First-principles data

HSE06@PBE run on (100)-oriented tetragonal HfO2 surface, 8.8-Å-thick slab finished: conduction band minimum below the vacuum level = 1.3 eV; vs lab value: HfO2 (phase not stated): electron affinity 2.5 eV
DFT (PBE) run on (100)-oriented MgHg2SeTe2 surface [I-4m2, #119], 6.9-Å-thick slab finished: conduction band minimum below the vacuum level = 4.3 eV
DFT (PBEsol) run on tantalum oxide (Ta2O5) [Pmmn, #59], (010) surface plane, 19.7-Å-thick slab finished: conduction band minimum below the vacuum level = 4.9 eV; vs lab value: Ta2O5 (phase not stated): electron affinity 3.3 eV
revPBE+D3(BJ) run on Ca2SrPBi, slab cut parallel to the (110) plane, around 9 Å in thickness, indices relative to the ordered structure's axes, outermost Bi exchanged for Sb finished: conduction band minimum below the vacuum level = 3.1 eV
DFT (PBE) run on CrVO4 [I41md], (110) surface, 6.8 Å film finished: conduction band minimum below the vacuum level = 5.9 eV
HSEsol run on tin silicide (SnSi3) [R3m, #160], (11-20) surface plane, 6.1-Å-thick slab passivated with hydrogen finished: conduction band minimum below the vacuum level = 3.2 eV
DFT (PBE) run on (0001)-oriented alpha-quartz GeO2 surface, 11.6-Å-thick slab finished: conduction band minimum below the vacuum level = 5.0 eV
DFT (PBE) run on gallium antimonide (GaSb), (110) surface plane, 8.8-Å-thick slab finished: conduction band minimum below the vacuum level = 4.0 eV; vs lab value: electron affinity 4.06 eV (single crystal, (110) face, photoelectric threshold minus gap)